Calculated properties

Within r2SCAN meta-GGA, monoclinic Ni4Ca5 (space group C2/m, monoclinic) is found to have a nearest neighbours (Ni–Ni) of 2.27 Å and a nearest neighbours (Ca–Ni) of 2.83 Å.
Within r2SCAN meta-GGA, tetragonal InPtY2 (space group P4/mmm, tetragonal) is found to have a states at Fermi level with spin-orbit coupling of 0.53 per eV per atom.